Computed values

| compound | space group | system | functional | remark | result | experimental value |
|---|---|---|---|---|---|---|
| cubic BaTiO3 | Pm-3m | +1% uniaxial strain along [110], other dimensions held | vdW-DF-cx | - | electron effective mass 0.57 mₑ | unstrained BaTiO3 (P4mm): electron mass 6.5 m_e |
| Pb2ZrTiO6 | #38 | - | DFT-PBE | doubtful | c lattice constant 8.983 Å | - |
| KLiTa2O6 | #25 | uniaxial strain ε = +0.8% along [010] | DFT-PBE | - | electron effective mass 0.49 mₑ | - |
| Ba2YCu3O8 | #123 | -0.75% (100) biaxial strain | DFT-r2SCAN | - | c lattice constant 11.34 Å; ρ 6.615 g cm⁻³; average nearest-neighbor distance ⟨dNN⟩ 2.098 Å; minimum first-shell distance around Cu 1.929 Å; longest Cu bond length in the first coordination shell 1.986 Å; ε⊥ (normal to the (100) plane) 0.717 % | - |
| AuScBr4 | #12 | - | DFT-r2SCAN | doubtful: it includes the strain energy of another functional's geometry | formation enthalpy -1.36 eV/atom | - |
| rhombohedral LaOF | - | - | PET-OMat-S (machine-learned potential) | without LO-TO splitting | highest-frequency Γ mode without LO–TO splitting 452 cm^-1 | - |
| YGa3 | #221 | - | PET-OMat-S (machine-learned potential) | - | average volume per atom 19.8 Å³/atom | - |
| InGaAlAs3 | #8 | - | MACE-MPA-0 (machine-learned potential) | without LO-TO splitting | highest-frequency Γ mode without LO–TO splitting 326 cm^-1 | - |
| Sn3Ge3N8 | R3 | - | PBE+D3 | - | calculated smallest direct gap 0.579 eV | - |
| ScB5N6 | R32 | at 1 GPa | PET-MAD-S 1.6+D3(BJ) (machine-learned potential) | - | average volume per atom 9.4 Å³/atom | - |
| Nb2Se5 | I4/mmm | - | DFT-PBE | - | DOS within ~0.2 eV of EF 0.512 states/eV per atom | - |
| TaWSe3Te | #156 | - | rVV10 | - | average volume per atom 23.4 Å³/atom | - |
| SrCaGa2H2F8 | #139 | +2% (100) biaxial strain | DFT-PBEsol | - | c lattice constant 6.747 Å; ρ 3.669 g cm⁻³; average nearest-neighbor distance ⟨dNN⟩ 1.935 Å; minimum first-shell distance around F 1.931 Å; longest F bond length in the first coordination shell 1.935 Å; ε⊥ (normal to the (100) plane) -1.362 % | - |
| tetragonal perovskite PbTiO3 | - | +0.8% (110) biaxial strain | PET-MAD-S 1.6 (machine-learned potential) | - | strain-induced change in total energy 0.927 meV/atom; average in-plane normal stress (+ tensile, − compressive) 1.397 GPa | - |
| NiI2 | - | atomically thin sheet | WC | - | harmonic average of the effective mass of holes over crystal directions 0.509 mₑ; largest atomic spin magnetic moment 1.244 μ_B | - |
| TiTaNbC3 | #6 | - | SevenNet-l3i5 (machine-learned potential) | without LO-TO splitting | highest-frequency Γ mode without LO–TO splitting 681 cm^-1 | - |